Calculated properties

We ran detailed balance with unit sticking on r²SCAN+rVV10//rev-vdW-DF2 on CO on Al/Ru-terminated RuAl(110) (remark: the same calculation in rev-vdW-DF2 missed its lab check on binding energies; the slab's lower magnetic state isn't used) and found that its base-10 logarithm of the desorption rate constant in s⁻¹ at 200 °C is -9.4, its base-10 logarithm of the desorption rate constant in s⁻¹ at 300 °C is -5.1 and its base-10 logarithm of the desorption rate constant in s⁻¹ at 400 °C is -2.1.
We ran detailed balance with unit sticking on r²SCAN+rVV10//rev-vdW-DF2 on Al(CH3)2Cl(ads) on NiAl(100) with Al termination (remark: the same calculation in rev-vdW-DF2 missed its lab check on binding energies) and found that its base-10 logarithm of the desorption rate constant in s⁻¹ at 200 °C is -4.6, its base-10 logarithm of the desorption rate constant in s⁻¹ at 300 °C is -0.7 and its base-10 logarithm of the desorption rate constant in s⁻¹ at 400 °C is 2.0.